Q: What does r²SCAN give for Mn2MoB4 (Immm, No. 71)?
A: The Mo 4d partial density of states at the Fermi level per eV per Mo atom is 0.57, the Mn 3d partial density of states at the Fermi level per eV per Mn atom is 0.64 and the B 2p partial density of states at the Fermi level per eV per B atom is 0.077.

Task: estimate the r²SCAN+rVV10 result for C14H24N6O12S2Zn (P-1, No. 2).
Answer: nearest-neighbour Zn–O distance 2.09 Å